Computed values

Q: What does r2SCAN on HSE06 geometries give for a nitrogen-vacancy complex (N(Ge)–V(Ge)) in diamond-cubic germanium (at the measured lattice, charge 0, spin 1/2, about Cs symmetry, nucleus: Ge with 3 Ge at 2.45 to 2.47 Å, with the most spin) (remark: probably depends on the cell's size; sensitive to the k-mesh; rough, as it's sensitive to the k-mesh; the isotropic part lacks core polarization)?
A: The isotropic ⁷³Ge hyperfine coupling a is -153 MHz and the axial ⁷³Ge hyperfine coupling b (A∥ = a + 2b) is -15.1 MHz.

Q: What does HSE06 give for the yttrium-vacancy pair (Y(Ge)–V(O)) in quartz-type germania (charge 0, spin 1/2, about C1 symmetry, nucleus: Ge with 3 O at 1.77 to 1.82 Å, with the most spin) (remark: this charge is never the stable one; the isotropic part lacks core polarization)?
A: The isotropic ⁷³Ge hyperfine coupling a is -703 MHz and the axial ⁷³Ge hyperfine coupling b (A∥ = a + 2b) is -20.9 MHz.

Q: What does r2SCAN on HSE06 geometries give for the fluorine-germanium pair (F(O)–Ge(La)) in A-lanthana (charge +1, spin 1/2, on the O site with 6 La at a mean 2.73 Å, about Cs symmetry, nucleus: Ge with 4 O at 1.88 to 1.93 Å, part of the defect and with the most spin) (remark: this charge is never the stable one; the isotropic part lacks core polarization)?
A: The isotropic ⁷³Ge hyperfine coupling a is -672 MHz and the axial ⁷³Ge hyperfine coupling b (A∥ = a + 2b) is -12.1 MHz.

Task: estimate the PBEsol on HSE06 geometries result for iridium incorporated on the silicon sublattice (Ir(Si)) in zinc blende Si₀.₅Ge₀.₅ (an ordered alloy, charge 0, spin 1/2, about C3v symmetry, nucleus: Ge with 1 Ir at 2.39 Å and 3 Si at 2.39 Å, 2.39 Å from the atom with the most spin) (remark: rough, as it's sensitive to the k-mesh; the isotropic part lacks core polarization).
Answer: isotropic ⁷³Ge hyperfine coupling a -6.00 MHz and axial ⁷³Ge hyperfine coupling b (A∥ = a + 2b) -5.55 MHz

Task: estimate the DD-PBE0 on HSE06 geometries result for the iron-germanium pair (Fe(Ga)–Ge(Ga)) in wurtzite gallium(III) nitride (charge +1, spin 5/2, about Cs symmetry, nucleus: Ge with 4 N at 1.88 Å, part of the defect, 3.2 Å from the atom with the most spin) (remark: the isotropic part lacks core polarization).
Answer: isotropic ⁷³Ge hyperfine coupling a -1.09 MHz and axial ⁷³Ge hyperfine coupling b (A∥ = a + 2b) -0.14 MHz

Q: What does r2SCAN on HSE06 geometries give for the chlorine-germanium pair (Cl(O)–Ge(Zr)) in m-zirconium dioxide (charge 0, spin 1/2, on the O site with 3 Zr at a mean 2.09 Å, about C1 symmetry, nucleus: Ge with 4 O at 1.82 to 2.16 Å and 1 Cl at 2.43 Å, part of the defect and with the most spin) (remark: this charge is never the stable one; the isotropic part lacks core polarization)?
A: The isotropic ⁷³Ge hyperfine coupling a is -1079 MHz and the axial ⁷³Ge hyperfine coupling b (A∥ = a + 2b) is -11.5 MHz.